r2SCAN ΔSCF on r2SCAN+rVV10 geometries run on bare Mo(110) slab, surface Mo atom (bonded to H and 10 Mo, and to 2 C of the adsorbate; 0.1 Å above the adsorbate-free surface's top heavy atom) beside reacted EtI (split into C2H5 (on Mo) and I (on Mo)), coverage 0.89 × 10¹⁴ cm⁻² (remark: its lab check passed, but had no case like this; other products may be lower) finished: Mo 3d5/2 binding energy (referenced to the Fermi level, calibrated to one measured line) = 227.87 eV, Mo 3d5/2 relative binding energy (substrate line set to zero) = -0.03 eV, Mo 3d5/2 XPS shift due to initial-state effects, measured from the substrate's own peak = 0.12 eV, final-state contribution to the Mo 3d5/2 core-level shift relative to the substrate peak = -0.15 eV